According to HSE06 hybrid DFT, orthorhombic SrGdCuTe2S (Cmcm) has a calculated smallest direct band-gap energy Eg,dir of 1.68 eV and a bandgap calculated with spin–orbit coupling (SOC) of 0.98 eV.
According to r2SCAN meta-GGA, monoclinic Sr2Co2Ge2C (C2/m) has a largest on-site spin moment (sphere-integrated) of 0.68 Bohr magnetons.